Crystal & Space group & Method & Result \\
\hline
C4H10CdCl4F6N2 & C2/c & r²SCAN + spin-orbit coupling & spin splitting of the valence band 0.00 meV; spin-splitting parameter α of the valence band 0.00 eV Å; CB spin splitting 0.00 meV; spin-splitting parameter α of the conduction band 0.00 eV Å \\
Ba3Y3MgSe8 & R-3m, No. 166 & r²SCAN+rVV10 & Bader partial charge averaged over Ba sites 1.36 e; Bader partial charge averaged over Y sites 1.93 e; Bader partial charge averaged over Mg sites 1.69 e; Bader partial charge averaged over Se sites -1.45 e \\
YbRu2 & P63/mmc, No. 194 & r²SCAN & ΔE_f -0.19 eV atom⁻¹ \\
C12H30N8O6Pt & P-1, No. 2 & r²SCAN+rVV10 & Pt 5d orbital occupancy per atom 8.5; centre of gravity of the occupied Pt 5d states with respect to the top of the valence band -1.72 eV; C 2p orbital occupancy per atom 2.5; centre of gravity of the occupied C 2p states with respect to the top of the valence band -6.32 eV; O 2p orbital occupancy per atom 4.9; centre of gravity of the occupied O 2p states with respect to the top of the valence band -4.63 eV \\
BaCu5Ga2 & Immm & r²SCAN & Re ε_r at 633 nm wavelength -17; optical dielectric constant (imaginary part, 633 nm) 10 \\
CuBSeS & Cc & r²SCAN & 11 component of the elastic stiffness tensor in Voigt notation 205 GPa; 12 component of the elastic stiffness tensor in Voigt notation 41.9 GPa; 13 component of the elastic stiffness tensor in Voigt notation 84.1 GPa; 22 component of the elastic stiffness tensor in Voigt notation 202 GPa; 23 component of the elastic stiffness tensor in Voigt notation 84.4 GPa; 33 component of the elastic stiffness tensor in Voigt notation 157 GPa \\
Sr11P10 & I4/mmm & r²SCAN+rVV10 & 4d-projected local density of states at the Fermi level per eV per strontium atom 0.13; 3p-projected local density of states at the Fermi level per eV per phosphorus atom 0.43 \\
K3Na3VBr8 & R-3m, No. 166 & r²SCAN+U+rVV10 & calculated direct gap E_g^dir 3.13 eV \\
Sc2MgPd4Ga & P4/mmm & r²SCAN & Sc 3d orbital occupancy per atom 1.8; Sc 3d-band center vs. E_F (occupied states) -2.67 eV; Pd 4d orbital occupancy per atom 9.3; Pd 4d-band center vs. E_F (occupied states) -3.53 eV; Ga 4s orbital occupancy per atom 1.2; Ga 4s-band center vs. E_F (occupied states) -6.81 eV \\
silver nitrite & Imm2, No. 44 & r²SCAN+rVV10 & EFG V_zz (O) -17.9 ×10²¹ V/m²; O-site field-gradient asymmetry parameter 0.73; O NQCC (absolute value) 11.1 MHz; highest-frequency O NQR line 3.06 MHz \\
C6H15NO4 & P-3, No. 147 & r²SCAN+rVV10 shifted to the HSE06 gap & RI (long-wavelength limit) 1.58; ε_inf 2.51; real part of the complex refractive index at 589 nm 1.60; Δn(λ → ∞) 0.008; Δn(589 nm) 0.008; reciprocal dispersive power 79 \\
IrPtSb4 & P21/c, No. 14 & r²SCAN & 5d-projected local density of states at the Fermi level per eV per iridium atom 0.44; 5d-projected local density of states at the Fermi level per eV per platinum atom 0.11; 5s-projected local density of states at the Fermi level per eV per antimony atom 0.029; 5p-projected local density of states at the Fermi level per eV per antimony atom 0.63 \\
La2Mg4NiCu & Amm2, No. 38 & r²SCAN & bulk modulus B_0 51 GPa \\
Sr6Zn2In & Immm, No. 71 & r²SCAN & V/N 38.7 Å3/atom \\
YPtSi & P-6m2 & r²SCAN & CIE 1976 lightness 81; color coordinate a* -2; yellowness (b*) 14; chroma (C*_ab) 14 \\
NiCu2Au & Pmmm, No. 47 & r²SCAN & ΔE_f 0.03 eV atom⁻¹ \\
La3NpO4Cl4 & P4mm, No. 99 & r²SCAN+U & calculated band gap E_g 1.86 eV \\
HgTeF6 & P-31c, No. 163 & r²SCAN shifted to the HSE06 gap & ordinary refractive index at 589 nm 1.87; n_c(589 nm) 1.94 \\
Sc4IrAl12 & Im-3m, No. 229 & r²SCAN & spectral reflectance R(λ) at 450 nm 57 %; spectral reflectance R(λ) at 550 nm 60 %; spectral reflectance R(λ) at 633 nm 57 %; spectral reflectance R(λ) at 650 nm 57 % \\
Mn3Co & I4/mmm, No. 139 & r²SCAN & V/N 13.0 Å3/atom \\
Sc2Cu5Al5 & Pmmm, No. 47 & r²SCAN & DOS at E_F 0.31 per eV per atom \\
C6H16Cu2N2O12 & P-1, No. 2 & r²SCAN+rVV10 & d_NN(H–O) 0.98 Å; d_NN(H–C) 1.10 Å; d_NN(C–O) 1.24 Å; d_NN(N–C) 1.29 Å; d_NN(N–Cu) 1.90 Å \\
Cs4AuI3 & Cmmm, No. 65 & r²SCAN+rVV10 & energy spacing of the two uppermost valence bands 0.43 eV \\
LaRhPtGa2 & P4/nmm, No. 129 & r²SCAN & Re ε_r at 633 nm wavelength -2.5; optical dielectric constant (imaginary part, 633 nm) 16 \\